Within PBE+rVV10L, Ta2NbGe6 (C222, No. 21) (remark: doubtful: it includes the strain energy of another functional's geometry) is found to have an energy of mixing ΔE_mix (reference states: TaGe2 and NbGe2, both in space group P6222) of -1.175 meV atom⁻¹.